Boltzmann equation in r2SCAN+rVV10 predicts that LiZn₂InTe₄ (I4̄2m, tetragonal) has a wave-like tunneling fraction of the lattice thermal conductivity at 300 K from the Boltzmann transport equation with r2SCAN of 1.02 %, a ratio of maximum to minimum directional lattice thermal conductivity at 300 K from the Boltzmann transport equation with the r2SCAN functional of 1.04, a lowest principal lattice thermal conductivity at 300 K from the phonon Boltzmann equation with r2SCAN force constants of 6.84 W/(m·K), an average frequency-normalised phonon linewidth at 300 K (Boltzmann transport, r2SCAN) of 1.38 % and an orientation-averaged phonon thermal conductivity at 300 K from r²SCAN Boltzmann transport calculations of 7.04 W/(m·K).
Boltzmann equation in r2SCAN+rVV10 gives Ba₃(BO₃)P (P6₃/mmc, hexagonal) a wave-like tunneling fraction of the lattice thermal conductivity at 300 K from the Boltzmann transport equation with r2SCAN of 7.26 %, a ratio of maximum to minimum directional lattice thermal conductivity at 300 K from the Boltzmann transport equation with the r2SCAN functional of 1.26, a lowest principal lattice thermal conductivity at 300 K from the phonon Boltzmann equation with r2SCAN force constants of 1.71 W/(m·K), an average frequency-normalised phonon linewidth at 300 K (Boltzmann transport, r2SCAN) of 3.49 % and an orientation-averaged phonon thermal conductivity at 300 K from r²SCAN Boltzmann transport calculations of 2.00 W/(m·K).
Boltzmann equation in r2SCAN predicts that Cu2In2TeS3 (C2) has a wave-like tunneling fraction of the lattice thermal conductivity at 300 K from the Boltzmann transport equation with r2SCAN of 1.44 %, a ratio of maximum to minimum directional lattice thermal conductivity at 300 K from the Boltzmann transport equation with the r2SCAN functional of 1.08, a lowest principal lattice thermal conductivity at 300 K from the phonon Boltzmann equation with r2SCAN force constants of 6.25 W/(m·K), an average frequency-normalised phonon linewidth at 300 K (Boltzmann transport, r2SCAN) of 2.50 % and a κl,avg at T = 300 K (r²SCAN) of 6.52 W/(m·K).
Boltzmann equation in r2SCAN predicts that ilmenite lithium metaniobate has a wave-like tunneling fraction of the lattice thermal conductivity at 300 K from the Boltzmann transport equation with r2SCAN of 19.11 %, a κL,max/κL,min (r2SCAN+vdW, 300 K) of 1.36, a minimum over directions of the lattice thermal conductivity (LTC) at 300 K using r²SCAN with a dispersion correction of 2.36 W/(m·K), a mode-averaged phonon linewidth normalized by frequency at 300 K in r2SCAN with van der Waals corrections of 7.4 % and a r2SCAN orientation-averaged lattice thermal conductivity κ_lat at T = 300 K (dispersion included for layered and chain crystals) of 2.93 W/(m·K).
Boltzmann equation in r2SCAN gives monocalcium silicate (I4₁/a, tetragonal) a wave-like tunneling fraction of the lattice thermal conductivity at 300 K from the Boltzmann transport equation with r2SCAN of 18.44 % and a r2SCAN average phonon linewidth-to-frequency ratio at 300 K of 1.3 %.
Boltzmann equation in r2SCAN predicts that MgCdTe₂ (P4̄m2, tetragonal) has a wave-like tunneling fraction of the lattice thermal conductivity at 300 K from the Boltzmann transport equation with r2SCAN of 0.70 %, a ratio of maximum to minimum directional lattice thermal conductivity at 300 K from the Boltzmann transport equation with the r2SCAN functional of 1.17, a lowest principal lattice thermal conductivity at 300 K from the phonon Boltzmann equation with r2SCAN force constants of 5.36 W/(m·K), a r2SCAN average phonon linewidth-to-frequency ratio at 300 K of 1.2 % and an orientation-averaged phonon thermal conductivity at 300 K from r²SCAN Boltzmann transport calculations of 5.96 W/(m·K).
Boltzmann equation in r2SCAN+rVV10 predicts that LaRhTeO6 (P-31c) has a wave-like tunneling fraction of the lattice thermal conductivity at 300 K from the Boltzmann transport equation with r2SCAN of 4.33 %, a ratio of maximum to minimum directional lattice thermal conductivity at 300 K from the Boltzmann transport equation with the r2SCAN functional of 1.36, a lowest principal lattice thermal conductivity at 300 K from the phonon Boltzmann equation with r2SCAN force constants of 6.09 W/(m·K), an average frequency-normalised phonon linewidth at 300 K (Boltzmann transport, r2SCAN) of 0.95 % and an orientation-averaged phonon thermal conductivity at 300 K from r²SCAN Boltzmann transport calculations of 7.57 W/(m·K).
Boltzmann equation in r2SCAN+rVV10 predicts that Y₃InSe₆ (Cmc2₁, orthorhombic) has a wave-like tunneling fraction of the lattice thermal conductivity at 300 K from the Boltzmann transport equation with r2SCAN of 9.32 %, a ratio of maximum to minimum directional lattice thermal conductivity at 300 K from the Boltzmann transport equation with the r2SCAN functional of 1.48, a lowest principal lattice thermal conductivity at 300 K from the phonon Boltzmann equation with r2SCAN force constants of 1.68 W/(m·K), an average frequency-normalised phonon linewidth at 300 K (Boltzmann transport, r2SCAN) of 1.47 % and a mean phonon thermal conductivity κph at 300 K calculated using r2SCAN with van der Waals corrections of 2.14 W/(m·K).
Boltzmann equation in r2SCAN gives LaCuAsO (P4/nmm) a wave-like tunneling fraction of the lattice thermal conductivity at 300 K from the Boltzmann transport equation with r2SCAN of 2.83 % and a r2SCAN average phonon linewidth-to-frequency ratio at 300 K of 2.9 %.
Boltzmann equation in r2SCAN gives BaSrV₄N₈ (P3̄1m, trigonal) a wave-like tunneling fraction of the lattice thermal conductivity at 300 K from the Boltzmann transport equation with r2SCAN of 5.11 %, a ratio of maximum to minimum directional lattice thermal conductivity at 300 K from the Boltzmann transport equation with the r2SCAN functional of 2.67, a lowest principal lattice thermal conductivity at 300 K from the phonon Boltzmann equation with r2SCAN force constants of 2.64 W/(m·K), an average frequency-normalised phonon linewidth at 300 K (Boltzmann transport, r2SCAN) of 1.34 % and a κl,avg at T = 300 K (r²SCAN) of 5.57 W/(m·K).
Boltzmann equation in r2SCAN+rVV10 gives AgCd₂GaS₄ (Pmn2₁, orthorhombic) a wave-like tunneling fraction of the lattice thermal conductivity at 300 K from the Boltzmann transport equation with r2SCAN of 6.03 %, a κL,max/κL,min (r2SCAN+vdW, 300 K) of 1.17, a minimum over directions of the lattice thermal conductivity (LTC) at 300 K using r²SCAN with a dispersion correction of 1.62 W/(m·K), a mode-averaged phonon linewidth normalized by frequency at 300 K in r2SCAN with van der Waals corrections of 2.2 % and an orientation-averaged phonon thermal conductivity at 300 K from r²SCAN Boltzmann transport calculations of 1.77 W/(m·K).
Boltzmann equation in r2SCAN+rVV10 gives InAlSb₂ (P4̄m2, tetragonal) a wave-like tunneling fraction of the lattice thermal conductivity at 300 K from the Boltzmann transport equation with r2SCAN of 0.28 %, a ratio of maximum to minimum directional lattice thermal conductivity at 300 K from the Boltzmann transport equation with the r2SCAN functional of 1.26, a lowest principal lattice thermal conductivity at 300 K from the phonon Boltzmann equation with r2SCAN force constants of 13.75 W/(m·K), an average frequency-normalised phonon linewidth at 300 K (Boltzmann transport, r2SCAN) of 0.57 % and a mean phonon thermal conductivity κph at 300 K calculated using r2SCAN with van der Waals corrections of 16.18 W/(m·K).